First-principles data

Compound	Space group	System	Theory	Remark	Result
monoclinic HfO2	P21/c	interstitial F next to interstitial H, net spin 0 μB at charge 0 and 1 μB at charge -1	DD-r2SCAN	one charge is never the lowest (negative U); from an extrapolated curve; such values missed their lab check	ΔE_rel at q = -1, initial geometry q = 0 0.99 eV; S_HR in charge state -1, from the geometry of charge state 0 28
quartz (SiO2)	#154	point defect Se_O, total magnetic moment 1 μB for q = +1 and 0 μB for q = 0	HSE06 hybrid DFT	such values missed their lab check	ΔE_rel at q = +1, initial geometry q = 0 0.99 eV; S_HR in charge state +1, from the geometry of charge state 0 19; effective phonon energy at charge +1, +1/0 configuration coordinate 42 meV; ΔE_rel at q = 0, initial geometry q = +1 1.03 eV; S_HR in charge state 0, from the geometry of charge state +1 18; effective phonon energy at charge 0, +1/0 configuration coordinate 45 meV
beta-Si3N4	#176	Mg_Si–Va_N complex, N site with 3 Si ligands, mean bond length 1.73 Å, net spin moment 0 μB when the charge is +1 and 1 μB when it is 0	r2SCAN meta-GGA	a lower electronic state was found; one charge is never the lowest (negative U); such values missed their lab check	ΔE_rel at q = +1, initial geometry q = 0 1.46 eV; S_HR in charge state +1, from the geometry of charge state 0 46; effective phonon energy at charge +1, +1/0 configuration coordinate 28 meV; ΔE_rel at q = 0, initial geometry q = +1 2.13 eV; S_HR in charge state 0, from the geometry of charge state +1 54; effective phonon energy at charge 0, +1/0 configuration coordinate 37 meV
diamond cubic Si	#227	point defect N_Si, total magnetic moment 1 μB for q = 0 and 0 μB for q = -1	DD-r2SCAN	such values missed their lab check	ΔE_rel at q = 0, initial geometry q = -1 0.24 eV; S_HR in charge state 0, from the geometry of charge state -1 10; effective phonon energy at charge 0, 0/-1 configuration coordinate 24 meV; ΔE_rel at q = -1, initial geometry q = 0 0.16 eV; S_HR in charge state -1, from the geometry of charge state 0 7.4; effective phonon energy at charge -1, 0/-1 configuration coordinate 21 meV